Computed values

According to r2SCAN-D4//ωB97X-D3(BJ), the reaction GeH(OH)(g) → GeH(g) + OH(g) (remark: not checked against measurements) has a bond cleavage energy at 0 K of 4.22 eV.